Computed values

Compound	Space group	Theory	Total magnetic moment per atom [μB per atom]
orthorhombic Th2Ir6B3	Pmm2, No. 25	PBEsol	0.0